ordered Sn$_{0.5}$Ge$_{0.5}$Se in Cmc2$_{1}$; DFT-PBEsol; atomic volume: 24.5 Å3/atom